Computed values

Compound; Space group; System; Method; Remark; Result; experiment
cubic perovskite KMnF3; Pm-3m; -; GGA-PBEsol; -; bulk modulus K 72 GPa; bulk modulus = 63.22 GPa (perovskite, single crystal, 298 K, isothermal, ultrasonic pulse)
ordered InSb0.5As0.5; P-4m2; -; SevenNet-l3i5 (machine-learned potential); -; enthalpy of formation -0.16 eV per atom; -
monoclinic InGaO3; C2/m; (100) surface, 6.5 Å thick layer; GGA-PBE; -; CBM depth below vacuum 4.96 eV; -
ordered Ga0.8Al0.2As; Cm; Ga-site Fe (Fe_Ga) (site 2 of 4), substitution level 1/12; r²SCAN; -; "lattice parameter a 6.944 Å; lattice parameter b 4.010 Å; unit-cell parameter c 16.50 Å; mean dopant–neighbour distance over the 4 closest atoms 2.428 Å; relative change in mean atomic volume -0.105 %"; -
ordered Ta0.5Nb0.5C; P-6m2; -; RPBE; doubtful: it includes the strain energy of another functional's geometry; enthalpy of formation -0.22 eV per atom; -
chalcopyrite ZnGeP2; -; -; r2SCAN+D3(BJ); -; CBM effective mass 0.35 m_e; -
L10 CoNi; P4/mmm; -; DFT-LDA; -; mean atomic volume 10.0 Å³ per atom; -
Pd1 Pt1 Te2; R3m; neutral Pd interstitial (Pd_i), periodic cell with 28 atoms; rev-vdW-DF2; -; maximum host-atom displacement Δr_max 0.141 Å; -
Cr2 N5 Ti3; R-3m; -; GGA-PBE; not the ground state; "near-Fermi-level density of states (DOS, window half-width ≈ 0.4 eV) 0.468 states/eV per atom; spin polarization near EF 15.89 %; maximum local spin moment 2.112 μ_B"; -
Mo1 S2; -; S-site Sb (Sb_S) in a sheet, 7.14% Sb substitution; DFT-LDA; -; "total spin moment per cell 1 μ_B; maximum local spin moment 0.111 μ_B"; -
ordered Si1.5Ge1.5N4; Pm; neutral missing N atom (v_N) (site 2 of 8), 28-atom supercell, referenced to the pure elements; PET-OMat-S (machine-learned potential); -; formation enthalpy 3.70 eV; -
C3 Nb1 Ta2; P-3m1; -; DFT-LDA; -; mean atomic volume 10.7 Å³ per atom; -
Cr1 Fe1 O3; R-3; neutral missing Cr atom (v_Cr), 40-atom supercell, referenced to the pure elements; GGA-PBE; -; formation enthalpy 4.62 eV; -
Al1 Li2 Pd1; F-43m; -; BLYP; doubtful; near-Fermi-level density of states (DOS, window half-width ≈ 0.4 eV) 0.379 states/eV per atom; -
Cd4ZnS2Te3; Cm; neutral S-on-Te antisite (next to 3 Cd and 1 Zn), 30-atom cell, from the pure elements; optB86b-vdW; doubtful: it includes the strain energy of another functional's geometry; formation enthalpy -0.68 eV; -
B1 BaO; -; -; MACE-MPA-0 (machine-learned potential); -; mean atomic volume 21.8 Å³ per atom; -
Ga4Se3S; P3m1; Ge substituting for Ga (site 3 of 4), under -2.4% of biaxial strain in the (0001) plane, 1 in 16; DFT-LDA; doubtful: the moment doesn't fit the electron count, so bands are partly filled on this k-mesh; "total spin moment per cell 0.555 μ_B; maximum local spin moment 0.114 μ_B"; -
ordered CdAs0.5P1.5; C2; neutral missing As atom (v_As), 24-atom supercell, referenced to the pure elements; PET-MAD-S 1.6 (machine-learned potential); -; formation enthalpy 1.74 eV; -
N6 Sc5 Y1; P2/m; neutral missing N atom (v_N) (site 1 of 4), periodic cell with 24 atoms; r2SCAN+rVV10; -; "calculated widest gap in the density of states around EF 0.473 eV; calculated energy separation between the highest filled and lowest empty states 0.000 eV"; -
Au1 Co1; P4/mmm; -; GGA-PBEsol; doubtful: the cell and its end members may not have kept one structure; mixing energy relative to Au and Co in the Fm-3m structure 252.4 meV/atom; -
Ge4TeSe3; -; sheet; GGA-PBE; -; enthalpy of formation -0.15 eV per atom; -
orthorhombic PtSi; Pnma; (100) surface, 11.3 Å thick layer; GGA-PBE; -; near-Fermi-level density of states (DOS, window half-width ≈ 0.2 eV) 0.285 states/eV per atom; -
ordered AlTe0.5Se0.5; R3m; neutral interstitial Li (Li_i), periodic cell with 28 atoms; HSE; -; "calculated widest gap in the density of states around EF 1.381 eV; calculated energy separation between the highest filled and lowest empty states 0.000 eV; maximum local spin moment 0.018 μ_B"; -
W4MoN5; Amm2; S substituting for N (site 3 of 5), 20% S; GGA-PBEsol; -; near-Fermi-level density of states (DOS, window half-width ≈ 0.4 eV) 0.509 states/eV per atom; -